DFT results

TmCoSi (Pnma) was studied in r2SCAN, where its ΔE_f equals -0.7 eV/atom.

TlV2SbO8 (Pnma) was studied in r2SCAN, where its ΔE_f equals -2.1 eV/atom.

Within r2SCAN, Ca₃RhIn₂ (C2/c) is found to have a ΔE_f of -0.5 eV/atom.

Within r2SCAN, Mn₂FeC (P2₁/c) is found to have a ΔE_f of 0.1 eV/atom.

Within r2SCAN, Ca₅GaGe₂ (I4/mcm) is found to have a ΔE_f of -0.6 eV/atom.

Within r²SCAN+rVV10, Ba₃Pd₄Bi₂As₂ (P-3m1) is found to have a ΔE_f of -0.8 eV/atom.

TaNiRuPd (Pmmm) was studied in r2SCAN, where its ΔE_f equals -0.3 eV/atom.

Sc2Mn3Si (C2) was studied in r2SCAN, where its ΔE_f equals -0.4 eV/atom.

Within r2SCAN, RhAsTe (Pca2₁) is found to have a ΔE_f of -0.6 eV/atom.

Hf₂CCl₂ (P-3m1) was studied in r²SCAN+rVV10, where its ΔE_f equals -1.7 eV/atom.

Within r²SCAN+U, Mn₃OF₈ (P-1) is found to have a ΔE_f of -2.6 eV/atom.

Within r2SCAN, TiPtAu (P4/nmm) is found to have a ΔE_f of -0.8 eV/atom.

KCuZrTe₂S (Cmcm) was studied in r²SCAN+rVV10, where its ΔE_f equals -1.1 eV/atom.

Within r²SCAN+rVV10, Ba₁₂Pd₅Ag (C2/m) is found to have a ΔE_f of -0.4 eV/atom.

CeRu2Ge2 (I4/mmm) was studied in r2SCAN, where its ΔE_f equals -0.7 eV/atom.

Within r2SCAN, BaU₂B₂O₁₀ (C2/m) is found to have a ΔE_f of -3.1 eV/atom.

AgPaVS₄ (Imma) was studied in r2SCAN, where its ΔE_f equals -1.3 eV/atom.

TiVS₃ (P2₁/m) was studied in r2SCAN, where its ΔE_f equals -1.4 eV/atom.

Mg3Rh4Sn (R-3m) was studied in r2SCAN, where its ΔE_f equals -0.6 eV/atom.

Within r2SCAN, Li₃ScNp₂Se₆ (C2/m) is found to have a ΔE_f of -1.8 eV/atom.

Within r²SCAN+U, FrGdW₂O₈ (C2/c) is found to have a ΔE_f of -2.6 eV/atom.

CsFeH3CP2O10 (P21/c) was studied in r²SCAN+U+rVV10, where its ΔE_f equals -1.9 eV/atom.

ordered CsSr₀.₅Ca₀.₅As (P-4m2) was studied in r²SCAN+rVV10, where its ΔE_f equals -1.0 eV/atom.

Cs₂Th(PO₄)₂ (I4₁/amd) was studied in r2SCAN, where its ΔE_f equals -2.9 eV/atom.